[HSE06] corundum-type diindium trioxide: theoretical band gap = 2.78 eV; vs measured: optical gap = 3.7 eV (corundum (α))
[HSE12s] Ta2Si (ditantalum silicide) (Pnma, #62), (100) slab, film thickness 16.8 Å: density of states within about 0.2 eV of the Fermi level = 0.410 states/eV per atom
[HSE06] scandium zirconium nitride Sc3Zr5N8 (R-3m, #166), neutral point defect V_Sc, 32 atoms per supercell, pure elements as reference (remark: doubtful: it includes the strain energy of another functional's geometry): formation energy = 4.03 eV
[r²SCAN+D4] Hg3Se2Te (Pmm2), In substituting for Hg (site 4 of 4), 1 in 12 (remark: doubtful): substitution energy = -0.61 eV
[PET-OMat-S (machine-learned potential)] hafnium nickel boride HfNi2B2 (I4/mmm, #139): bulk modulus = 236 GPa
[LDA] Zr5TaN6 (Pm): density of states within about 0.4 eV of the Fermi level = 0.323 states/eV per atom
[r²SCAN] Ba-Zn-In-Ga compound Ba2ZnIn3Ga4 (P-4m2, #115), neutral point defect V_Ga (site 3 of 3), supercell size: 30 atoms: density of states within about 0.4 eV of the Fermi level = 0.346 states/eV per atom
[BEEF-vdW] niobium tungsten molybdenum silicide Nb2WMoSi8 (Cmm2, #35), neutral point defect V_Nb (site 1 of 2), supercell size: 36 atoms: density of states within about 0.4 eV of the Fermi level = 0.321 states/eV per atom